Calculated properties

Ca2GeNi2, (100)-oriented film, ≈9-Å-thick layer with the outermost Ca substituted by Sr, indices in the ordered crystal's lattice basis by HSE -> workfunction 2.40 eV
Ni4Pt [#87], (110) face, 4.0 Å thick by rMS-RPBEl -> workfunction 4.08 eV